Simulation summary

formula; space group; system; method; remark; result
Ti2Ni9Zn; No. 123; neutral Ti monovacancy (V_Ti), 48 atoms/cell; PBEsol; -; "average outward relaxation of the first-neighbor shell around the defect -0.052 Å; displacement d_max of the most displaced host atom 0.064 Å"
MoNi9Ga2; No. 123; neutral Mo monovacancy (V_Mo), 48 atoms/cell; r2SCAN; -; "average outward relaxation of the first-neighbor shell around the defect -0.033 Å; displacement d_max of the most displaced host atom 0.063 Å"
Ru2CoPtAl4; Cmmm; neutral Ru-on-Pt antisite, 32-atom cell; r2SCAN; -; "average outward relaxation of the first-neighbor shell around the defect -0.015 Å; displacement d_max of the most displaced host atom 0.047 Å"
La2Pt4Ga3Si; No. 21; neutral Pt monovacancy (V_Pt) (site 3 of 3), 30 atoms/cell; r2SCAN; -; "average outward relaxation of the first-neighbor shell around the defect -0.125 Å; displacement d_max of the most displaced host atom 0.390 Å"
ScTiCu4Al2; Fddd; neutral Sc-on-Al antisite, 32-atom cell; r2SCAN; -; "average outward relaxation of the first-neighbor shell around the defect 0.047 Å; displacement d_max of the most displaced host atom 0.093 Å"
CdHgZnSe3; No. 1; neutral Zn monovacancy (V_Zn) (site 1 of 2), 24 atoms/cell; PBEsol; -; "average outward relaxation of the first-neighbor shell around the defect -0.120 Å; displacement d_max of the most displaced host atom 0.170 Å"
TiTa2Nb5; No. 139; neutral Nb-on-Ti antisite (Nb_Ti), 32 atoms/cell; r2SCAN; -; "average outward relaxation of the first-neighbor shell around the defect -0.014 Å; displacement d_max of the most displaced host atom 0.046 Å"
Ba3Au9Sn2; No. 12; neutral Ba monovacancy (V_Ba) (18-fold site), 28 atoms/cell; r2SCAN; -; "average outward relaxation of the first-neighbor shell around the defect -0.050 Å; displacement d_max of the most displaced host atom 0.231 Å"
YRu6P4; No. 187; neutral P-on-Ru antisite (P_Ru) (11-fold site), 33 atoms/cell; r2SCAN; -; "average outward relaxation of the first-neighbor shell around the defect -0.050 Å; displacement d_max of the most displaced host atom 0.387 Å"
PtBiSb; No. 198; neutral Pt-on-Bi antisite (Pt_Bi), 24 atoms/cell; r2SCAN; -; "average outward relaxation of the first-neighbor shell around the defect -0.098 Å; displacement d_max of the most displaced host atom 0.327 Å"
TiSn2PtSe8; P2/m; neutral Se vacancy (next to 1 Sn and 2 Ti), 24-atom cell; r2SCAN+rVV10; -; "average outward relaxation of the first-neighbor shell around the defect 0.179 Å; displacement d_max of the most displaced host atom 0.435 Å"
InGaAlSb3; No. 156; neutral In monovacancy (V_In) (site 2 of 2), 36 atoms/cell; r2SCAN; -; "average outward relaxation of the first-neighbor shell around the defect -0.412 Å; displacement d_max of the most displaced host atom 0.489 Å"
Pt3Ni3Ge4; No. 38; neutral Ge monovacancy (V_Ge) (next to 4 Ni and 4 Pt), 30 atoms/cell; r2SCAN; -; "average outward relaxation of the first-neighbor shell around the defect 0.003 Å; displacement d_max of the most displaced host atom 0.124 Å"
Si11C3; Cm; neutral Si vacancy (site 6 of 11), 42-atom cell; r2SCAN; doubtful: a label or description may not fit the structure that was computed; "average outward relaxation of the first-neighbor shell around the defect -0.488 Å; displacement d_max of the most displaced host atom 1.896 Å"
In8P3As5; R3m; neutral In vacancy (site 5 of 8), 48-atom cell; r2SCAN; -; "average outward relaxation of the first-neighbor shell around the defect -0.206 Å; displacement d_max of the most displaced host atom 0.271 Å"
Ti2TaMoSi4; Pmm2; neutral Mo vacancy, 32-atom cell; r2SCAN; -; "average outward relaxation of the first-neighbor shell around the defect -0.073 Å; displacement d_max of the most displaced host atom 0.176 Å"
Pb5SnTe6; No. 10; neutral Pb-on-Te antisite (Pb_Te) (site 4 of 4), 24 atoms/cell; r2SCAN; -; "average outward relaxation of the first-neighbor shell around the defect -0.063 Å; displacement d_max of the most displaced host atom 0.095 Å"
ordered Ge0.0625Si0.9375; No. 146; neutral Si monovacancy (V_Si) (site 1 of 7), 32 atoms/cell; r2SCAN; -; "average outward relaxation of the first-neighbor shell around the defect -0.376 Å; displacement d_max of the most displaced host atom 1.111 Å"
ordered In0.2Ga0.8As0.8Sb0.2; No. 8; neutral Ga monovacancy (V_Ga) (site 3 of 4), 30 atoms/cell; r2SCAN; -; "average outward relaxation of the first-neighbor shell around the defect -0.173 Å; displacement d_max of the most displaced host atom 0.310 Å"
ZrSnS3Se; No. 44; neutral Sn monovacancy (V_Sn), 24 atoms/cell; r2SCAN; -; "average outward relaxation of the first-neighbor shell around the defect -0.300 Å; displacement d_max of the most displaced host atom 2.157 Å"
Rb2GeCl4Br2; No. 139; neutral Rb monovacancy (V_Rb), 36 atoms/cell; r2SCAN; -; "average outward relaxation of the first-neighbor shell around the defect 0.045 Å; displacement d_max of the most displaced host atom 0.099 Å"
MgTi5Ni6; No. 12; neutral Mg-on-Ti antisite (Mg_Ti) (site 3 of 3), 24 atoms/cell; r2SCAN; doubtful: the result may have an error that comes from the set-up or the analysis; average outward relaxation of the first-neighbor shell around the defect 0.073 Å
Hf3TaRu2; P4/mmm; neutral Ru-on-Ta antisite, 24-atom cell; PBEsol; -; "average outward relaxation of the first-neighbor shell around the defect -0.032 Å; displacement d_max of the most displaced host atom 0.062 Å"
CsIn5S8; No. 12; neutral S monovacancy (V_S) (site 2 of 4), 28 atoms/cell; r2SCAN; -; "average outward relaxation of the first-neighbor shell around the defect -0.050 Å; displacement d_max of the most displaced host atom 0.914 Å"